{"formula": "Cu thermal ALD on the Cu(111) surface with alternating Cu(dmap)2 and Al(CH3)3 pulses, Cu(dmap)2 first", "case": "doses: 10 Pa for 2 s then 100 Pa for 10 s, with 5 s purges, dmap: 1-dimethylamino-2-propoxide", "xc": "a mean-field microkinetic model on r²SCAN+rVV10//rev-vdW-DF2 (worse than guessing on published processes)", "remark": "this model missed its lab check; deposition by the precursor itself is probably false at low temperatures; the precursor already loosens a ligand as it lands; the model has no sink for the precursor's carbon, so any that stays limits growth; unlimited, CVD-like growth from an endless supply of gas", "net Cu loading per cycle at T = 100 °C [atoms/nm²]": 330}
{"formula": "shorted parallel-plate capacitor made of (0001)-oriented WZ Al0.86B0.14N and (111)-oriented, silicon-terminated NiSi2 electrodes", "case": "8 cation planes thick, ordered alloy with zigzag chains of the rarer cation, fluorite-type NiSi2 strained to fit the film, abrupt single-domain model, at the interface that the polarization points toward", "xc": "r²SCAN+rVV10", "remark": "not checked against measurements; the electrode is strained by up to 5.8%; an electrode reconstructed", "Al(film)–Si(electrode) contacts per unit interface area [per nm²]": 9.0, "d_min(Al_film–Si_electrode) [Å]": 2.43, "average Al(film)–Si(electrode) contact distance [Å]": 2.54, "Al(film)–Ni(electrode) contacts per unit interface area [per nm²]": 5.4, "d_min(Al_film–Ni_electrode) [Å]": 2.71, "average Al(film)–Ni(electrode) contact distance [Å]": 2.77}